r2SCAN+rVV10 run on bare TiSi2 (C54) (001), reaction HfCl4 → HfCl3* + Cl* at a full inhibitor layer of acetylacetone (enol) (bound by Hacac → C5H7O2* + H*; 2.6 per nm²), 1.57 nm² cell (remark: an unconfirmed saddle; other bonds change too; the inhibitors move aside, over an unknown barrier; the slab has a lower form) finished: d(Hf–Cl) of the reacting pair at the TS = 2.67 Å, d(Hf–Ti) of the reacting pair at the TS = 3.30 Å, d(Cl–Ti) of the reacting pair at the TS = 2.62 Å
r2SCAN with semicore states run on amorphous In-Zn oxide (In:Zn = 1:3), O atom (bonded to 1 In and 3 Zn at 1.95 to 2.21 Å), defect-free, quenched sample 2 (remark: such values missed their lab check; a learned potential made the glass) finished: ¹⁷O quadrupole coupling C_Q (eQV_zz/h) = -2.15 MHz
r2SCAN+rVV10 run on short-circuited capacitor of tetragonal P4mm BaTiO3(001) with Ru-terminated RuAl(001) electrodes, 17 cation planes thick, ending in BaO, CsCl-type RuAl strained to fit the film, abrupt single-domain model, at the interface that the polarization points away from (remark: not checked against measurements; the electrode is strained by up to 5.9%) finished: 2D density of O(film)···Ru(electrode) close contacts = 6.4 per nm², d_min(O_film–Ru_electrode) = 2.05 Å, average O(film)–Ru(electrode) bond length = 2.05 Å, 2D density of Ba(film)···Ru(electrode) close contacts = 31.8 per nm², d_min(Ba_film–Ru_electrode) = 2.72 Å, average Ba(film)–Ru(electrode) bond length = 3.48 Å
rev-vdW-DF2 run on the reaction Ru(hfac)* → Ru* + hfac* on Ru(0001), hfac: hexafluoroacetylacetonate (remark: this method missed its lab check; an earlier saddle may be higher) finished: activation energy from the adsorbed reactant = 0.21 eV
transition-state theory on HSE06-D3(BJ)//r2SCAN+rVV10 with a ωB97M-V cluster correction run on amorphous SiO2 surface with a coverage of 4.1 OH/nm², etch step (*O)2SiF2 + COF2(g) → (*O)SiF3 + *OCOF (COF2 breaking the Si-O back bond; once the site has reacted with 1 HF), at the Si that starts bonded to F at 1.57, F at 1.58, O at 1.59 and O at 1.61 Å, whose 1.61 Å bond breaks, 1.45 nm² cell (remark: r2SCAN+rVV10 missed its lab check on barriers; one patch of a glass that a learned potential made; one site of one small amorphous model; the surface is metastable, as it has a lower form) finished: log10 of the reaction rate per free site in s⁻¹ from the gas phase at 1 Torr and 25 °C = -25.9, log10 of the reaction rate per free site in s⁻¹ from the gas phase at 1 Torr and 250 °C = -14.6, log10 of the reaction rate per free site in s⁻¹ from the gas phase at 1 Torr and 600 °C = -8.5, common logarithm of the rate coefficient in s⁻¹ for crossing the barrier from the adsorbed state at 25 °C = -22.9, common logarithm of the rate coefficient in s⁻¹ for crossing the barrier from the adsorbed state at 250 °C = -8.4, common logarithm of the rate coefficient in s⁻¹ for crossing the barrier from the adsorbed state at 600 °C = -0.6
harmonic transition-state theory on optB88-vdW//rev-vdW-DF2 run on reaction MoHCp2* → MoH(Cp)* + (Cp)* on Mo/N-terminated β-Mo2N(001) (remark: the same calculation in rev-vdW-DF2 missed its lab check on barriers; no saddle, as the path falls straight to the products) finished: log10(k_1/s⁻¹), forward step, T = 200 °C = 13.0, log10(k_1/s⁻¹), forward step, T = 300 °C = 13.0, log10(k_1/s⁻¹), forward step, T = 400 °C = 13.0, common logarithm of the rate constant of the back reaction in s⁻¹ per site, at 300 °C and unit coverages = 9.3
hybrid DFT (HSE06) run on Ge vacancy near the interface of SiO2 on relaxed Si0.75Ge0.25(001), 7.9 Å into the Si0.75Ge0.25 from interface 1, at a site bonded to 1 Ge + 3 Si (remark: one site in one model; not converged with the cell's size; this method missed its lab check) finished: Hubbard U of the defect level, U_eff, with q = -1 as the middle charge state = 0.42 eV, Hubbard U of the defect level, U_eff, with q = -2 as the middle charge state = 0.58 eV
HSE06-D3(BJ)//r2SCAN+rVV10 run on Si(100)-(2×1), with one Br on each dimer atom, etch step (*Si)2(*SiBr)SiBr + HBr(g) → (*Si)(*SiBr)SiBr2 + *SiH (HBr breaking the Si-Si back bond), 1.18 nm² cell (remark: not checked against measurements; other bonds change too; the product probably lies well above its usual form) finished: reaction energy relative to the separated reactants = 0.95 eV
HSE06 on r2SCAN geometries run on amorphous InGaZnO4 with a low mass density of 5.24 g cm⁻³, In atom (bonded to 5 O; 2.59 Å from the defect) at interstitial H (charge +1; as a hydroxyl; nearest metals In at 2.6 Å, In at 2.6 Å, In at 2.9 Å, Ga at 3.1 Å and In at 3.1 Å) (remark: such values missed their lab check, which had only other elements; a learned potential made the glass) finished: ¹¹⁵In quadrupolar coupling constant C_Q = 228 MHz
ωB97M-V//ωB97X-D3(BJ) run on the gas-phase ion-pair formation e⁻ + FeMe2 → FeMe⁺ + CH3⁻ + e⁻ (remark: not checked against measurements) finished: minimum energy thermochemically required for the reaction at 0 K = 9.65 eV
harmonic transition-state theory on rev-vdW-DF2 run on the reaction HCl* → Cl* + H* on Si-terminated tetragonal MoSi2(112) precovered with 3.2 Cl per nm², 1.24 nm² cell (remark: this method missed its lab check on clean surfaces' barriers; any barrier to entering the layer is left out) finished: base-10 logarithm of the reaction probability per incident gas molecule at 300 °C, if not blocked by the layer = -1.5
r2SCAN + transition-state theory run on oxygen vacancy in amorphous In–Ga–O (In:Ga = 3:1), mean over samples (remark: a learned potential made the glass; not checked against measurements) finished: log10 of the defect diffusion coefficient in cm²/s at 100 °C, with the Fermi level at the CBM and trapping at charge 0 = -20.1, log10 of the defect diffusion coefficient in cm²/s at 200 °C, with the Fermi level at the CBM and trapping at charge 0 = -16.1, log10 of the defect diffusion coefficient in cm²/s at 300 °C, with the Fermi level at the CBM and trapping at charge 0 = -13.5, log10 of the defect diffusion coefficient in cm²/s at 400 °C, with the Fermi level at the CBM and trapping at charge 0 = -11.7
PBE0-D3(BJ)/SMD//B3LYP-D4 with 12 explicit outer waters run on formation of [Bi(NH2OH)(H2O)7]³⁺ from [Bi(H2O)8]³⁺ and NH2OH in water with loss of H2O, ligand, in any protonation state: hydroxylamine (remark: the same calculation in ωB97M-V/SMD missed its lab check; the method's mean absolute error on like measurements is 2.2 log units) finished: common logarithm of the equilibrium binding constant at 25 °C = 4.5
rev-vdW-DF2 run on the reaction MoCp(CO)2* → MoCp(CO)* + CO* on Mo(321) (remark: this method puts whole depositions too far uphill) finished: reaction energy relative to isolated adsorbed species, without coadsorbate interactions = -0.33 eV
r2SCAN+rVV10//rev-vdW-DF2 run on C6H6 on Al-terminated Al3Ti(110) (remark: the same calculation in rev-vdW-DF2 missed its lab check on binding energies) finished: harmonic Gibbs free energy of adsorption at 10 Pa and 200 °C = 0.59 eV, harmonic Gibbs free energy of adsorption at 10 Pa and 300 °C = 0.80 eV, harmonic Gibbs free energy of adsorption at 10 Pa and 400 °C = 1.02 eV
r2SCAN+rVV10 run on a free-standing (111) film of 5 cation layers cut from monoclinic (P21/c) HfO2, with 4 × (O replaced by 2 F) on each face per 49 Å² cell (remark: not checked against measurements) finished: interlayer relaxation between cation layers 1 and 2 relative to the bulk (numbered from the surface, averaged over both faces) = 2.9 %, interlayer relaxation between cation layers 2 and 3 relative to the bulk (numbered from the surface, averaged over both faces) = 0.1 %
r2SCAN+rVV10 run on free-standing (100) film of 2 cation layers cut from body-centred tetragonal (P42/mnm) ZnO, indexed on a 5.5 × 5.5 × 3.3 Å cell, bare (remark: not checked against measurements) finished: average cation Bader charge in cation layer 1 from the surface (averaged over both surfaces) = 1.26 e
CCSD(T)//ωB97X-D3(BJ) run on the gas-phase dissociation FNO → NF + O (remark: not checked against measurements) finished: ΔE_diss(0 K) = 5.73 eV
transition-state theory on rev-vdW-DF2//r2SCAN+rVV10 run on TiN (100), bare, reaction [CH3O]* + Mo(PhEt)2 → [CH3O]Mo(PhEt)* + PhEt (Mo(PhEt)2 = bis(ethylbenzene)molybdenum) at a full inhibitor layer of trimethoxy(propyl)silane (bound by Si(nPr)(OMe)3 → SiC5H13O2* + CH3O*; 1.7 per nm²), less one molecule per cell,, 1.78 nm² cell, gas at 10 Pa (remark: not checked against measurements; from a constrained structure, not a true saddle; its electronic state is in doubt; with estimated vibrations) finished: log10 of the rate constant from the adsorbed state in s⁻¹ at 250 °C = -10.6
DFT (r2SCAN) run on NiSi (nickel monosilicide) (Pnma), MnP-type structure, axes b < a < c, in biaxial tension in (001), equal strains in the plane, free along its normal finished: lowest vibrational frequency of a small supercell biaxially strained by 9% (rigid translations removed, imaginary shown as negative) = 1.91 THz
r2SCAN-D4//ωB97X-D3(BJ) run on gaseous Ta(NH2)2⁺, triplet, cation of: diamidotantalum (remark: the singlet is spin-contaminated, so the true gap may differ much; a ground state's spin is unsure) finished: electronic energy difference (singlet minus triplet) = 0.09 eV
scalar-relativistic MP2 run on an isolated pair of neutral Na and Rh atoms, lowest electronic state found, spin-unrestricted (remark: unlike r2SCAN's) finished: N↑ − N↓ at 0.25 Å separation = 0.00
ωB97X-D3(BJ) run on gaseous ReO3(NH2), name: amidotrioxorhenium finished: central atom–ligand distance d(Re–O) = 1.692 Å, r(Re-N) = 1.915 Å, smallest N–Re–O bond angle = 107 °, maximum N-Re-O angle = 111 °, smallest angle between two Re–O bonds at the same Re atom = 110 °, widest O–Re–O angle = 113 °
B2GP-PLYP-D3(BJ)//ωB97X-D3(BJ) run on gas-phase dissociative electron attachment e⁻ + B(OEt)2 → B(OEt) + OEt⁻ (remark: not checked against measurements) finished: minimum energy thermochemically required for the reaction at 0 K = 2.04 eV